crystal  space group  method  remark  formation energy per atom [eV per atom]
K4SiCN4  C2/m, no. 12  DFT-PBEsol  -  -0.3
Mg2Zn3S5  I4/mmm  hybrid DFT (HSE06)  doubtful: it includes the strain energy of another functional's geometry  -1.0
Ba2WMoO8  I-4, no. 82  hybrid DFT (HSE06)  -  -2.6
Zr2Ta3Nb3O12  P1, no. 1  DFT-PBEsol  -  -2.7